| formula | space group | case | theory | remark | result |
|---|---|---|---|---|---|
| TiCrP | P-62m, no. 189 | +1.6% biaxial strain in the (0001) plane | LAK | - | electronic DOS in a window of about ±0.2 eV centered on the Fermi energy 0.487 states/eV per atom |
| Sm3MnAs2 | Pnma, no. 62 | - | GGA-PBE | - | cell volume per atom 23.6 A^3/atom |
| ScHf3C2Te2 | P3m1, no. 156 | - | GGA-PBEsol | - | electronic DOS in a window of about ±0.4 eV centered on the Fermi energy 0.321 states/eV per atom |
| CH3SiNO | Pnma | +2% biaxial strain in the (001) plane, other dimensions held | rVV10 | - | computed smallest direct gap 5.492 eV |
| CrB-type VB | Cmcm | -1.5% uniaxial strain along [100] | LDA | - | electronic DOS in a window of about ±0.2 eV centered on the Fermi energy 0.311 states/eV per atom; Fermi velocity averaged over the Fermi surface 4.084 10⁵ m/s |
| TaTiVZrS8 | P2/m, no. 10 | - | rev-vdW-DF2 | - | electronic DOS in a window of about ±0.4 eV centered on the Fermi energy 0.400 states/eV per atom; spin polarisation near the Fermi level 34.08 %; highest spin moment of any atom 1.296 Bohr magnetons |
| V4Mn5O12 | C2/c, no. 15 | - | HSE | doubtful | computed Eg 0.54 eV |
| Y2BiTe | Imma, no. 74 | - | r²SCAN | - | electronic DOS in a window of about ±0.4 eV centered on the Fermi energy 0.402 states/eV per atom; E − E(R-3m ordering) -2.221 meV atom⁻¹ |
| GaNbO4 | Pnc2 | - | PET-OMat-S (machine-learned potential) | - | lowest Γ-point phonon frequency excluding acoustic modes (imaginary reported as negative) 106.8 cm⁻¹ |
| ordered MgSn0.75Ge0.25As2 | P1, no. 1 | +2% uniaxial strain along [001] | HSE | - | computed smallest direct gap 1.325 eV; strain energy per atom 2.018 meV atom⁻¹; uniaxial stress (tension positive) 1.289 GPa |
| W2MoS2Se2Te2 | P3m1, no. 156 | +1.5% biaxial strain in the (0001) plane | r2SCAN+D3(BJ) | - | strain perpendicular to the (0001) plane -0.530 % |
| Fe3B | I-42m | - | BLYP | - | net magnetic moment μ 1.30 μ_B/atom |